Calculated properties

## clean (111) surface of copper, reaction Ru(EtCp)2 → C14H17Ru* + H* (by C-H scission; Ru(EtCp)2 = bis(ethylcyclopentadienyl)ruthenium) at a full inhibitor layer of acetylacetone (enol) (bound by Hacac → C5H7O2* + ½ H2; 2.7 per nm²), less one molecule per cell,, supercell area 1.48 nm², p_gas = 10 Pa
transition-state theory on optB88-vdW//r2SCAN+rVV10 results
remark: not checked against measurements; the inhibitors move aside, over an unknown barrier; with estimated vibrations
Arrhenius activation energy for reaction from the adsorbed state (250 °C): 1.82 eV
log k (base 10, k in s⁻¹) for the surface reaction from the adsorbed state at 250 °C: -3.6
base-10 logarithm of the reverse rate coefficient in s⁻¹ at 250 °C: 8.3
decadic logarithm of the reaction probability per incident molecule at 250 °C: -12.2

## cubic Ir (iridium) [Fm-3m], randomly located oxygen interstitial defects (O_i), N_defects/N_sites = 2.9/100
DFT-PBEsol results
shortest O–O distance: 2.70 Å
shortest O–Ir distance: 1.90 Å
shortest Ir–Ir distance: 2.45 Å

## a-In–Ga–Zn–O with cation ratio In:Ga:Zn = 1:1:2, Zn atom (bonded to 3 O; 3.46 Å from the defect) at an O vacancy holding one H (charge +1; as H on metal; the missing O was bonded to 1 In, 1 Ga and 2 Zn; nearest metals In at 2.0 Å, Zn at 2.3 Å, Zn at 2.4 Å, Ga at 2.7 Å and Zn at 3.5 Å)
DFT (r2SCAN) results
remark: not checked against measurements; a learned potential made the glass; includes a lasting rearrangement of the glass; without the cell's charged background, about 0.2 eV higher per unit of positive charge; with the core hole its sign may differ
Zn 1s BE shift (initial state only) vs. mean Zn BE of the defect-free film: 0.55 eV
Zn 1s binding energy shift in the initial-state approximation, relative to the same atom without the defect: -0.31 eV

## SiI4 adsorbed on Si-terminated tetragonal WSi2(112)
RPBE//rev-vdW-DF2 results
remark: the same calculation in rev-vdW-DF2 missed its lab check; a pose with a barely broken bond is lower; some starts fell apart, so it may be short-lived
adsorption energy (negative values indicate binding): 0.31 eV
formation energy taking HI(g), SiH4(g) and H2(g) as reference states: -2.01 eV